Calculated properties

* 2H-chromium diselenide: PBE (remark: doubtful: it includes the strain energy of another functional's geometry) energy relative to the octahedral (1T) structure 48.99 meV/atom